Computed values

Formula, Symmetry, Case, Method, Computed absolute difference between the G0W0 band gap and 1.7 eV [eV]
Pd₂SCl₂, "I4₁/amd, #141", -, derived from G0W0 from r2SCAN, 0.23
defect chalcopyrite In₂CdTe₄, -, start: r²SCAN, derived from G0W0 from r2SCAN, 0.17